Calculated properties

| Compound | Symmetry | Functional | Result |
|---|---|---|---|
| Ti3NbRh4 | Pmma | DFT (r2SCAN) | optical absorption per unit volume of a small spherical particle in water between 400 and 700 nm 11 μm²/μm³; optical absorption per unit volume of a small spherical particle in water between 700 and 1350 nm 4.6 μm²/μm³ |
| tetragonal Pd2RuY3 | P4/mmm | DFT (r2SCAN) | DOS(EF) 0.44 per eV per atom |
| trigonal O6TeTlV | P312 | r2SCAN shifted to the HSE06 gap | ordinary refractive index at 589 nm 2.46; nc(589 nm) 2.55 |
| cubic BiSc7 | Fm-3m | DFT (r2SCAN) | dNN(Sc–Bi) 3.26 Å; minimum Sc–Sc interatomic distance 3.26 Å |
| rhombohedral InMg3Sr2 | R-3m | DFT (r2SCAN) | Im ε_inter at ħω = 3 eV 6.6; Im ε_inter at ħω = 5 eV 2.6 |
| tetragonal Cu2GdO4 | I4_1/a | DFT (r2SCAN) | volume per atom 11.1 Å3/atom |
| monoclinic CeP2S6Tl | P2_1/c | DFT (r2SCAN) | 11 component of the elastic stiffness tensor in Voigt notation 35.0 GPa; 12 component of the elastic stiffness tensor in Voigt notation 17.4 GPa; 13 component of the elastic stiffness tensor in Voigt notation 14.7 GPa; 22 component of the elastic stiffness tensor in Voigt notation 43.3 GPa; 23 component of the elastic stiffness tensor in Voigt notation 25.8 GPa; 33 component of the elastic stiffness tensor in Voigt notation 57.7 GPa |
| In4SnS7 | Pmn21 | r2SCAN+rVV10 | number of electrons in occupied 5s states per In atom 0.9; centre of gravity of the occupied In 5s states with respect to the top of the valence band -6.02 eV; number of electrons in occupied 5p states per In atom 1.5; number of electrons in occupied 5s states per Sn atom 1.8; centre of gravity of the occupied Sn 5s states with respect to the top of the valence band -4.80 eV; number of electrons in occupied 5p states per Sn atom 1.5 |
| monoclinic AgCa8Ga2 | C2/m | DFT (r2SCAN) | wavelength at the reflectance minimum 600 nm; dip reflectivity R_dip 53 % |
| Sc6GeAs2Te3 | C2/m | DFT (r2SCAN) | reflectivity (450 nm) 35 %; reflectivity (550 nm) 36 %; reflectivity (633 nm) 38 %; reflectivity (650 nm) 38 % |
| triclinic C10H12ClN3O | P-1 | r2SCAN+rVV10 | CBM effective mass 6.60 mₑ |
| monoclinic Ca5Ge4 | C2/m | DFT (r2SCAN) | color coordinate L* 74; a* value -4; colour coordinate b* -1; chroma C* 4 |
| orthorhombic PtSb2Sr | Cmcm | r2SCAN+rVV10 | modulus of elasticity in shear 23.5 GPa; Young's modulus of elasticity 63.6 GPa; transverse contraction ratio 0.35; volumetric mass density 8.22 g/cm³; hydrostatic bulk modulus 70.0 GPa; universal anisotropy index A^U 0.26 |
| tetragonal As4Ca2FeNi3 | P-4m2 | DFT (r2SCAN) | d ln μ/d ln V of the magnetic moment μ 0.71; hydrostatic bulk modulus 102 GPa |
| Ba2AuSi | Cmcm | DFT (r2SCAN) | optical absorption per unit volume of a small spherical particle in water between 400 and 700 nm 24 μm²/μm³; optical absorption per unit volume of a small spherical particle in water between 700 and 1350 nm 10 μm²/μm³ |
| tetragonal BaGeNa2Te4 | I-42m | hybrid DFT (HSE06) | calculated direct gap Eg^dir 0.72 eV; bandgap calculated with spin–orbit coupling (SOC) 0.75 eV; calculated smallest same-k valence-to-conduction gap with SOC 0.75 eV |
| ZrVSi | I4/mmm | DFT (r2SCAN) | DOS(EF) 0.42 per eV per atom |
| K2Cu2HgBr6 | C2/m | hybrid DFT (HSE06) | calculated Eg 1.26 eV |
| trigonal I2Sr2Te | P-3m1 | hybrid DFT (HSE06) | calculated Eg 3.51 eV |
| orthorhombic Ba3Bi7Pd2 | Cmmm | r2SCAN+rVV10 | optical absorption per unit volume of a small spherical particle in water between 400 and 700 nm 20 μm²/μm³; optical absorption per unit volume of a small spherical particle in water between 700 and 1350 nm 5.2 μm²/μm³ |
| tetragonal CsCu4S3 | P4/mmm | DFT (r2SCAN) | mean atoms-in-molecules (AIM) charge on Cs 0.80 e; mean atoms-in-molecules (AIM) charge on Cu 0.52 e; mean atoms-in-molecules (AIM) charge on S -0.96 e |
| trigonal H6LaNaSr | P3 | DFT (r2SCAN) | avg. Bader vol. (Na) 10.2 Å^3; avg. Bader vol. (Sr) 18.7 Å^3; avg. Bader vol. (La) 21.3 Å^3; avg. Bader vol. (H) 12.5 Å^3 |
| Sc6ZnTe2 | P-62m | DFT (r2SCAN) | dNN(Sc–Zn) 2.71 Å; dNN(Sc–Te) 2.98 Å |
| Zn3AsP | P21/m | DFT (r2SCAN) | ΔHf -0.16 eV per atom |